Computed values

crystal  case  functional  remark  thermodynamic transition level ε(+2/+1) relative to the valence band maximum of amorphous La<sub>2</sub>O<sub>3</sub> [eV]
O vacancy with added H near the amorphous La<sub>2</sub>O<sub>3</sub>/amorphous SiO<sub>2</sub> interface  z = 0.5 Å into amorphous La<sub>2</sub>O<sub>3</sub>, with z = 0 at interface 1  HSE06  one site in one model; a metastable level; the passivant doesn't stay bonded at the defect; includes a wider rearrangement of the stack; an unsure charge correction; this method missed its lab check  1.66